Computed values

r²SCAN gives the (20-21) surface of SrAs2O6 (P-31m) a surface energy σ of 0.86 J m-2.

r²SCAN predicts that a (210)-oriented Sr3PN surface (Pm-3m) (remark: may be polar) has a surface energy σ of 0.74 J m-2.

r²SCAN gives a (110)-oriented surface of YAG (Y3Al5O12) a surface energy σ of 2.31 J m-2.

r²SCAN+rVV10 gives the (112) surface of MgCdS2 (P-4m2) a surface energy σ of 0.68 J m-2.

r²SCAN gives the (310) surface of Pd7Au3 (C2/m) a surface energy σ of 1.52 J m-2.

r²SCAN+D4 gives the (201) surface of P4Se5 (Pna21) a surface energy σ of 0.14 J m-2.

r²SCAN+rVV10 predicts that a (0001)-oriented surface of Bi2SnSe4 (bismuth tin selenide) (R-3m) has a surface energy σ of 0.15 J m-2.

r²SCAN predicts that the (010) surface of HfTi2C (Cmmm) has a surface energy σ of 2.01 J m-2.

r²SCAN gives a (0001)-oriented surface of KIrS2 (potassium iridium sulfide) (R-3m) (remark: may be polar) a surface energy σ of 1.20 J m-2.

r²SCAN predicts that a (100)-oriented Ca7Ge3N2 surface (Cmmm) has a surface energy σ of 0.64 J m-2.

r²SCAN+rVV10 predicts that the (111) surface of In2SnSe (I-42d) has a surface energy σ of 0.58 J m-2.

r²SCAN gives a (102)-oriented surface of Mg-Ni compound Mg3Ni (P42/mnm) (no spin) a surface energy σ of 1.08 J m-2.

r²SCAN+rVV10 gives a (001)-oriented surface of Ba2IrO5 (barium iridium oxide) (Pnma) a surface energy σ of 0.65 J m-2.

r²SCAN predicts that a (111)-oriented surface of Y-Au-Zn compound Y3Au4Zn2 (Amm2) has a surface energy σ of 1.21 J m-2.

r²SCAN+rVV10 gives the (001) surface of MgSeO3 (Pnma) a surface energy σ of 0.54 J m-2.

r²SCAN+rVV10 gives a (01-15)-oriented surface of BaSn3S4 (barium tin sulfide) (R-3m) a surface energy σ of 0.27 J m-2.

r²SCAN gives a (100)-oriented cubic pyrochlore Sc2Ge2O7 surface a surface energy σ of 2.25 J m-2.

r²SCAN gives the (310) surface of MnFe2Ga3 (C2/m) a surface energy σ of 1.24 J m-2.

r²SCAN gives a (311)-oriented c-BAs surface (remark: may be polar) a surface energy σ of 1.94 J m-2.

r²SCAN predicts that the (10-10) surface of TiRu3Be8 (P3m1) has a surface energy σ of 2.69 J m-2.

r²SCAN predicts that a (001)-oriented surface of Tb-Cr-Al compound TbCr4Al8 (I4/mmm) has a surface energy σ of 1.73 J m-2.

r²SCAN predicts that the (110) surface of BiCu3Se4 (I-42m) has a surface energy σ of 0.30 J m-2.

r²SCAN gives a (112)-oriented surface of Fe-Co-Cu compound Fe8Co2Cu (C2/m) a surface energy σ of 2.44 J m-2.

r²SCAN gives a (100)-oriented MgB2O4 surface (C2/c) a surface energy σ of 0.51 J m-2.